DFT results

We ran r2SCAN+rVV10 with HSE06 band edges on Pb(111) on GeO2(101) (rutile structure) and found that its Schottky barrier to the conduction band is 0.552 eV.
We ran r2SCAN+rVV10 with HSE06 band edges on the 2D heterostructure MoxW1−xS2 (x = 0.5)/HfSe2 and found that its conduction band offset ΔEc (positive if lower in HfSe2) is 0.737 eV.